## β-Si3N4(0001) with 6.0 NH2 and 6.0 NH per nm², reaction N-SiH2(NEt2)* + H → N-SiH2* + HNEt2 (ligand's removal by a hydrogen atom; following N-H* + SiH2(NEt2)2 → N-SiH2(NEt2)* + HNEt2; the grafted Si is bonded to one NH of the surface), 1.50 nm² cell
r2SCAN+rVV10 results
remark: the saddle covers only part of the step
Bader charge on the reacting Si atom in the transition state: 2.98 e
Bader charge on the reacting N atom in the transition state: -1.38 e
Bader charge on the reacting H atom in the transition state: -0.12 e

## a-SiO2 with an OH site density of 4.1 sites/nm², reaction [C11H19O2]* + HfCp(NMe2)3 → NMe2* + [C11H19O2]Hf(C5H5)(NMe2)2* (HfCp(NMe2)3 = (cyclopentadienyl)tris(dimethylamido)hafnium) at a full inhibitor layer of 2,2,6,6-tetramethyl-3,5-heptanedione (enol) (bound by Hthd + OH* → C11H19O2* + H2O; 1.4 per nm²), less one molecule per cell,, lateral cell area: 1.45 nm²
r2SCAN+rVV10 results
remark: an unconfirmed saddle; one patch of a glass that a learned potential made; the slab has a lower form
Bader charge on the reacting Si atom in the transition state: 3.30 e
Bader charge on the reacting O atom in the transition state: -1.31 e
Bader charge on the reacting Hf atom in the transition state: 2.40 e
Bader charge on the reacting N atom in the transition state: -1.39 e

## otherwise H-saturated 4H-SiC(0001), reaction C2H2(g) → C2H2* (addition to dangling bonds; one C atom bonds to the bare site) at a bare Si atom, H on an adjacent Si, 0.98 nm² surface cell
r2SCAN+rVV10 results
Bader charge on the reacting Si atom in the transition state: 2.21 e
Bader charge on the reacting C atom in the transition state: -0.14 e